Calculated properties

Compound & System & Theory & Remark & Result \\
\hline
a-InGaO (In:Ga = 1:1) & O atom (bonded to 2 In and 2 Ga; 2.72 Å from the defect) at an O vacancy holding two H (charge 0; as two H on metals; the missing O was bonded to 1 In and 2 Ga; nearest metals Ga at 1.9 Å, Ga at 2.0 Å, In at 2.2 Å, In at 3.2 Å and Ga at 3.2 Å) & DFT (r2SCAN) & not checked against measurements; a learned potential made the glass; with the core hole its sign may differ & initial-state O 1s core-level binding energy shift relative to the O average in the defect-free film 0.68 eV; initial-state O 1s core-level shift (CLS) from the same atom's binding energy in the pristine structure 0.13 eV \\
amorphous Al2O3 with 7.2 OH per nm² & MoO2Cl2 adsorbed on a full inhibitor layer of butylphosphonic acid (bound by BuPO3H2 + OH* → PC4H10O3* + H2O; 5.4 per nm²), less one molecule per cell,, 1.11 nm² cell, gas at 10 Pa & transition-state theory on optB88-vdW//r²SCAN+rVV10 & not checked against measurements; one patch of a glass that a learned potential made; the reference layer relaxed to a lower form; the slab has a lower form; with estimated vibrations & log10 of the equilibrium fractional coverage by the intact molecule at 400 °C, ignoring reactions -5.8 \\
monoclinic HfO$_{2}$(010) sandwiched between W(110) electrodes with 5.6 additional O atoms/nm² & added O atom (bonded to 5 W at 1.96 to 2.32 Å; 3.5 Å into the electrode from the electrode's outer plane) at interstitial O (3.5 Å into the electrode from the electrode's outer plane) in a stack & DFT (r2SCAN) & one small model of the interface & q$_{Bader}$(O) in the ground state -1.32 e \\
the reaction AlH(CH3)2I* → AlH(CH3)2* + I* on Al-terminated θ-CuAl2(001) & - & RPBE//rev-vdW-DF2 & - & activation energy from the adsorbed reactant 0.13 eV \\